DFT results

At the r2SCAN + a Boltzmann size-effect model level, tetragonal Cu2LaSi2 (I4/mmm, No. 139) ((100) surface orientation, [010] transport direction, no grain boundaries, purely diffuse surface scattering) (remark: not checked against measurements; its bulk resistivity comes from a calculation that missed its lab check) shows a resistivity of a 5 nm wide square wire at 295 K of 48.6 μΩ cm, a resistivity of a 10 nm wide square wire at 295 K of 30.5 μΩ cm and a resistivity of a 20 nm wide square wire at 295 K of 21.3 μΩ cm.